First-principles data

At the ωB97M-V/SMD//B3LYP-D4 with no outer waters level, aqueous [Sb(C2O4)(OH)(H2O)] (distorted seesaw, singlet, ligand bound by 2 carboxyl O; ligand, in any protonation state: oxalate) shows an IAO charge on Sb of 1.71 e, an intrinsic atomic orbital charge on the oxalate ligand of -1.37 e, an intrinsic atomic orbital (IAO) charge of the hydroxo ligand of -0.50 e, a net charge of the inner-sphere water molecule in the intrinsic atomic orbital basis of 0.15 e and a charge of the most positive hydrogen atom in the intrinsic atomic orbital basis of 0.437 e. At the ωB97M-V/SMD//B3LYP-D4 with no outer waters level, aqueous [SbF(OH)4]²⁻ (distorted square pyramidal, singlet) shows an IAO charge on Sb of 1.50 e, a q_IAO(F ligand) of -0.81 e, a mean partial charge per coordinated hydroxide in the intrinsic atomic orbital basis of -0.67 e and a charge of the most positive hydrogen atom in the intrinsic atomic orbital basis of 0.372 e. At the ωB97M-V/SMD//B3LYP-D4 with no outer waters level, the water-solvated [Sb(H2PO4)(OH)2(H2O)2] complex (roughly square pyramidal, singlet, ligand bound by 1 phosphoryl O, protonated at phosphoryl O ×2; ligand, in any protonation state: phosphate) shows an IAO charge on Sb of 1.65 e, a total IAO charge on coordinated H2PO4 of -0.88 e, a mean partial charge per coordinated hydroxide in the intrinsic atomic orbital basis of -0.48 e, an average intrinsic atomic orbital (IAO) charge per coordinated water molecule of 0.09 e and a charge of the most positive hydrogen atom in the intrinsic atomic orbital basis of 0.428 e. According to ωB97M-V/SMD//B3LYP-D4 with no outer waters, the water-solvated [Sb(C4H4O6)(OH)(H2O)] complex (seesaw, singlet, ligand bound by 1 alcohol O and 1 carboxyl O, protonated at alcohol O and carboxyl O; ligand, in any protonation state: L-tartrate) has an IAO charge on Sb of 1.67 e, an intrinsic atomic orbital charge on the L-tartrate ligand of -1.32 e, a net charge of the inner-sphere water molecule in the intrinsic atomic orbital basis of 0.12 e, an intrinsic atomic orbital (IAO) charge of the hydroxo ligand of -0.47 e and a charge of the most positive hydrogen atom in the intrinsic atomic orbital basis of 0.429 e. At the ωB97M-V/SMD//B3LYP-D4 with no outer waters level, [Sb(OH)2(H2O)2]⁺ dissolved in water (sawhorse geometry, spin singlet) shows an IAO charge on Sb of 1.69 e, a mean partial charge per coordinated hydroxide in the intrinsic atomic orbital basis of -0.52 e, an average intrinsic atomic orbital (IAO) charge per coordinated water molecule of 0.17 e and a charge of the most positive hydrogen atom in the intrinsic atomic orbital basis of 0.442 e.